DFT results

crystal & case & method & remark & E_seg relative to a substitutional site in bulk IrAl (negative if bound) [eV] \\
\hline
Ta→Ir substitution (Ta in place of Ir) at the Σ3 (111)[1-10] symmetric tilt GB in CsCl-structure IrAl & substitutional at the most open Ir site, one solute per 0.62 nm² & DFT-r2SCAN & not checked against measurements & -0.78 \\